DFT results

| compound | symmetry | case | method | remark | result |
|---|---|---|---|---|---|
| MnP-type RhSi(010) under a thin melt-quenched SiO2 layer | - | layer of 38 atoms per nm², mean of 2 samples, 142 Å² surface cell | PBEsol + Boltzmann transport | the same calculation in r2SCAN missed its lab check on pure metals; a learned potential made the layer | diffuseness 1 - p of electron scattering (share of drift momentum lost, 0 if specular) 0.938; added resistivity times thickness per surface of a thick film (averaged over current directions) 179.82 μΩ cm nm; added resistivity times thickness per surface of a thick film (current along [100]) 309.48 μΩ cm nm; added resistivity times thickness per surface of a thick film (current along [001]) 50.24 μΩ cm nm |
| ordered In0.125Al0.875N | Cm | Be(Al), ordered compound, not a random alloy, Wyckoff site 4b, 4 × N at d_avg = 1.89 Å | r²SCAN with HSE06 band edges + a polaron self-interaction correction | this method missed its lab check on levels | zero phonon line (electron capture at charge 0) 3.26 eV; relaxation energy (electron capture at charge 0) 1.05 eV; mean phonon energy (electron capture at charge 0) 62 meV; lower bound on the Huang Rhys factor (electron capture at charge 0) 16.9; classical barrier to nonradiative capture (electron capture at charge 0) 1.17 eV; emission width at 300 K (electron capture at charge 0) 0.66 eV |